Simulation summary

Ca5Ga2In in #69, neutral interstitial In (In_i), pure-element reservoirs, 32-atom supercell
functional: PBEsol
energy of formation: 0.40 eV

AsLuPd in #157, neutral Pd-on-Lu antisite (Pd_Lu), pure-element reservoirs, 27-atom supercell
functional: HSE06
remark: doubtful: it includes the strain energy of another functional's geometry
energy of formation: 3.08 eV

NbVW in #74, neutral W-site vacancy (v_W), pure-element reservoirs, 36-atom supercell
functional: optB88-vdW
remark: doubtful: it includes the strain energy of another functional's geometry
energy of formation: 3.27 eV

C2Hf2N5Ti5 in #2, neutral N-site vacancy (V_N) (next to 6 Ti), pure-element reservoirs, 28-atom supercell
functional: LDA
remark: doubtful: it includes the strain energy of another functional's geometry
energy of formation: 3.47 eV

PdSnS4 in C2/m, neutral S-on-Sn antisite, 36-atom cell, from the pure elements
functional: SevenNet-l3i5+D3(BJ) (machine-learned potential)
energy of formation: 2.55 eV

spinel magnesium indium selenide, neutral Mg-site vacancy (V_Mg), pure-element reservoirs, 28-atom supercell
functional: HSE06
remark: doubtful: it includes the strain energy of another functional's geometry
energy of formation: 5.16 eV

Pb4SSnTe4 in #12, neutral Te-site vacancy (V_Te) (next to 3 Pb and 3 Sn), pure-element reservoirs, 30-atom supercell
functional: r²SCAN
energy of formation: 2.25 eV

B5N3P2 in #44, neutral B-site vacancy (V_B) (next to 3 N), pure-element reservoirs, 70-atom supercell
functional: r²SCAN
energy of formation: 2.46 eV

Si2Ta3 in #127, neutral Ta-site vacancy (V_Ta) (6-fold site), 30-atom host supercell, Si-rich regime
functional: PBEsol
energy of formation: 1.00 eV

In2S4Sc in #74, neutral Sc-on-In antisite (Sc_In) (4-fold site), pure-element reservoirs, 28-atom supercell
functional: LDA
remark: doubtful: it includes the strain energy of another functional's geometry
energy of formation: -2.71 eV

InOSc3 in #221, neutral In-site vacancy (V_In), pure-element reservoirs, 35-atom supercell
functional: PBEsol
energy of formation: 3.64 eV

Al6AsSb5 in #8, neutral Sb-on-Al antisite (Sb_Al) (site 3 of 6), pure-element reservoirs, 48-atom supercell
functional: PBEsol
remark: doubtful: it relaxed to a cell whose proportions differ from the given one's by over 8%
energy of formation: 1.68 eV

Ga5AlAs2Sb4 in Cm, neutral Sb-on-As antisite (next to 2 Al and 2 Ga), 36-atom cell, from the pure elements
functional: r²SCAN
energy of formation: 0.45 eV

Al8Mo2TaTi in #44, neutral Al-site vacancy (V_Al) (next to 6 Al, 3 Mo, 1 Ta and 2 Ti), pure-element reservoirs, 36-atom supercell
functional: BLYP
remark: doubtful: it includes the strain energy of another functional's geometry
energy of formation: 1.04 eV

Fe3RuTa2 in #194, neutral Ta-on-Ru antisite (Ta_Ru), pure-element reservoirs, 36-atom supercell
functional: PET-OMat-S (machine-learned potential)
energy of formation: 0.61 eV

Hf4In5Sc in #123, neutral Sc-site vacancy (V_Sc), pure-element reservoirs, 40-atom supercell
functional: PET-OMat-S (machine-learned potential)
energy of formation: 1.32 eV